DFT results

W₄ReMo₃Sn₄ [#38]
functional: SG4
D(E) averaged from about 0.4 eV below to about 0.4 eV above EF: 0.431 states/eV per atom

Ru2VO6 [P42/mnm]
functional: PBEsol
D(E) averaged from about 0.4 eV below to about 0.4 eV above EF: 0.555 states/eV per atom

WAs [#63]
functional: HISS
D(E) averaged from about 0.4 eV below to about 0.4 eV above EF: 0.359 states/eV per atom

RhIn2 [I4/mcm]
functional: LDA
D(E) averaged from about 0.4 eV below to about 0.4 eV above EF: 0.515 states/eV per atom

Y3As2Bi [P-3m1], P3m1 order with 33% unlike pairs
functional: PBEsol
remark: doubtful: a label or description may not fit the structure that was computed
D(E) averaged from about 0.4 eV below to about 0.4 eV above EF: 0.217 states/eV per atom
energy difference ΔE with respect to the P-3m1 arrangement having 33% dissimilar-atom pairs: 0.660 meV per atom

Ni3P [I-4], +2.4% uniaxial strain along [001]
functional: LDA
D(E) averaged from about 0.4 eV below to about 0.4 eV above EF: 0.642 states/eV per atom

ZrCrSi₄C₆ [#25], -3% [001] uniaxial strain
functional: LDA
D(E) averaged from about 0.4 eV below to about 0.4 eV above EF: 0.251 states/eV per atom
spin polarization near the Fermi level: 13.39 %
largest local spin magnetic moment μ_spin: 0.980 Bohr magnetons

C6H12AgN2O8 [P-1], -1.2% biaxial strain in the (001) plane
functional: r²SCAN+D3(BJ)-ATM
D(E) averaged from about 0.4 eV below to about 0.4 eV above EF: 0.097 states/eV per atom

Ca₄Cu₈SiGeAs₆ [#121]
functional: r²SCAN+SOC
D(E) averaged from about 0.4 eV below to about 0.4 eV above EF: 0.269 states/eV per atom

Nb₅CrMn₆ [#71]
functional: PBEsol
D(E) averaged from about 0.4 eV below to about 0.4 eV above EF: 0.850 states/eV per atom

Pd₇LiCu₄ [#25]
functional: r2SCAN
D(E) averaged from about 0.4 eV below to about 0.4 eV above EF: 0.689 states/eV per atom

Mg₂Ga [#190], at 4 GPa
functional: r2SCAN
D(E) averaged from about 0.4 eV below to about 0.4 eV above EF: 0.300 states/eV per atom

Os₃O₆Br₅Cl [#42]
functional: r²SCAN+D3(BJ)
D(E) averaged from about 0.4 eV below to about 0.4 eV above EF: 0.659 states/eV per atom

Fe₅B₂Si [#140], ε = +2.4% along [100], all other strain components zero
functional: PBEsol
D(E) averaged from about 0.4 eV below to about 0.4 eV above EF: 0.916 states/eV per atom
spin polarization near the Fermi level: -41.36 %
largest local spin magnetic moment μ_spin: 1.961 Bohr magnetons
E_strain: 5.751 meV per atom
uniaxial tensile stress (negative in compression): 7.946 GPa

In₅BP₂As₄ [#99]
functional: HSE06
remark: doubtful
D(E) averaged from about 0.4 eV below to about 0.4 eV above EF: 0.298 states/eV per atom

BaMn₂PSb [#107], ↑↓↑↓ spin stacking of (110) planes
functional: PBEsol+SOC
remark: doubtful: the average over energy may be far from the value at the Fermi level itself, and can even change the other way
D(E) averaged from about 0.4 eV below to about 0.4 eV above EF: 0.833 states/eV per atom